| Compound | Space group | Theory | Calculated largest spacing between adjacent energy levels near the Fermi level [eV] | Calculated E_LUMO − E_HOMO [eV] |
|---|---|---|---|---|
| BaSiO3 | P212121 | DFT-PBEsol | 4.724 | 4.724 |